Simulation summary

FePd6Au (P4/mmm); r2SCAN; bulk modulus 180 GPa
BaMg2ZnSi (I4mm); r2SCAN; bulk modulus 45 GPa
rhombohedral DyAl3 (R-3m, No. 166); r2SCAN; bulk modulus 79 GPa
triclinic C20H28N6O6 (P-1, No. 2); r2SCAN+rVV10; bulk modulus 14 GPa
triclinic C14H16CoN6O4S2 (P-1, No. 2); r2SCAN+rVV10; bulk modulus 15 GPa
orthorhombic Ti3O3N2 (Cmcm, No. 63); r2SCAN; bulk modulus 198 GPa
tetragonal HfIrPd2 (P4/mmm, No. 123); r2SCAN; bulk modulus 226 GPa
orthorhombic Ca2CoRh4B4 (Fmmm, No. 69); r2SCAN; bulk modulus 168 GPa
orthorhombic Ni2CoV2O8 (Cmce, No. 64); r2SCAN+U; bulk modulus 138 GPa
tetragonal Sr2Zn4GaSi3 (P-4m2, No. 115); r2SCAN; bulk modulus 70 GPa
monoclinic Ni5Te2O12 (C2, No. 5); r2SCAN+U; bulk modulus 119 GPa
AlSbO3 (R-3); r2SCAN+rVV10; bulk modulus 49 GPa
triclinic C26H42N4 (P-1, No. 2); r2SCAN+rVV10; bulk modulus 12 GPa
tetragonal Y2Ni3GaGe4 (P-4m2, No. 115); r2SCAN; bulk modulus 120 GPa
orthorhombic SrY2Se3 (Immm, No. 71); r2SCAN+rVV10; bulk modulus 72 GPa
ScZrIr (Pnma); r2SCAN; bulk modulus 120 GPa
Ba4SrSn5O15 (P4/mmm); r2SCAN; bulk modulus 160 GPa
V6MnSi (Pm-3); r2SCAN; bulk modulus 172 GPa
InSb2Se (P21/m); r2SCAN+rVV10; bulk modulus 32 GPa
tetragonal KCoO2 (I-42d, No. 122); r2SCAN+U; bulk modulus 62 GPa
tetragonal Zr4NbC5 (I4/mmm, No. 139); r2SCAN; bulk modulus 245 GPa
tetragonal ScRu4Sn3 (I4/mmm, No. 139); r2SCAN; bulk modulus 193 GPa
monoclinic Ca3Si8P14 (P21/c, No. 14); r2SCAN; bulk modulus 54 GPa
monoclinic Ca2Hf3O8 (C2/m, No. 12); r2SCAN; bulk modulus 126 GPa